First-principles data

[r²SCAN] tetragonal (P42/nmc) HfO2 with Al on 6.25% of the cation sites and V on 6.25% of the cation sites, stress-free, one quasi-random Hf28Al2V2O64 cell (remark: the same calculation in r2SCAN+rVV10 missed its lab check; the tetragonal cell is distorted, and is tetragonal only on average): relative energy with respect to the ferroelectric Pca2_1 phase = -13.5 meV per formula unit
[r2SCAN+rVV10] Co monomer on Ru(0001) with a quarter of the first-layer atoms replaced by Ga (remark: not checked against measurements; the slab's magnetism may be an artefact; the added element's arrangement is assumed): minimum activation energy for surface diffusion by hopping = 0.381 eV
[r2SCAN on HSE06 geometries] monoclinic hafnia in P2₁/c, Ag interstitial defect (Agᵢ), charge +2, spin 1/2, about Ci symmetry, nucleus: O with 3 Hf at 2.02 to 2.13 Å, 4.68 Å from the atom with the most spin, mean of 2 alike (remark: in a test radical the isotropic part was over 25% off the all-electron value): isotropic hyperfine parameter a for ¹⁷O = -2.19 MHz, uniaxial hyperfine constant b of the oxygen-17 nucleus (A∥ = a + 2b) = -1.40 MHz
[r2SCAN with semicore states] amorphous In-Ga-Zn oxide (In:Ga:Zn = 1:1:2), O atom (bonded to 1 In, 1 Ga and 2 Zn at 1.84 to 2.33 Å), defect-free, quenched sample 8 (remark: such values missed their lab check; a learned potential made the glass; the sign means little, as η is near 1): C_Q(¹⁷O) = -3.34 MHz
[r2SCAN+rVV10] a Ge dangling bond (backed by two Si and one Ge) near the interface of SiO2 on relaxed Si0.5Ge0.5(001), 0.5 Å into the Si0.5Ge0.5 from interface 2, total charge 0, reaction: Ge• + HF → Ge-F + H (remark: one path at one site in one model; the released atom ends up bonded, not free; not checked against measurements): forward activation energy = 1.08 eV, activation energy for the reverse reaction, Ea,r = 1.21 eV, reaction energy, ΔE = -0.12 eV
[DD-PBE0] hydrogen interstitial defect in a-In-Si-O, In/Si = 5/1, 155-atom sample no. 2 (remark: a learned potential made the glass; not checked against measurements): E_CBM − ε(+1/-1) for the lowest-energy site at each q (hydride only at q = -1) = -0.61 eV, defect level +1/-1 below EC (positive = below the CBM), with each charge state at its minimum-energy site = -0.17 eV
[DD-PBE0 on HSE06 geometries] rutile germania, N–N complex (NO–NO), charge -1, spin 1/2, about C1 symmetry, nucleus: O with 3 Ge at 1.87 to 1.93 Å, 2.68 Å from the atom with the most spin: isotropic hyperfine parameter a for ¹⁷O = -7.34 MHz, uniaxial hyperfine constant b of the oxygen-17 nucleus (A∥ = a + 2b) = -3.43 MHz, electric quadrupole interaction constant eQV_zz/h of O-17 = 7.78 MHz, spin density integrated over the atom's Voronoi cell = 0.018 electrons
[r2SCAN+rVV10] α-In₂Se₃-like In₂S₃ homobilayer in AcBbA BcCaB registry (bottom layer tetrahedral side up, top layer tetrahedral side down), under a vertical pressure of 4 GPa, sites lettered from the bottom, anions in capitals (remark: not checked against measurements; a layer's own planes slip at some shifts, so it may keep its form only by symmetry): interlayer gap Δz between the interfacial atomic planes = 2.597 Å, electrostatic potential step Δφ across the slab (vacuum above minus below) = 36.1 mV, rigid-layer shear mode frequency = 25.7 cm^-1, layer-breathing phonon frequency with the layers treated as rigid = 44.4 cm^-1, V_top − V_bottom (mean electrostatic potential at each layer's atoms) = 37.6 mV, electron transfer between the layers (positive when the upper layer gains electrons) = -0.11 ×10¹² cm⁻²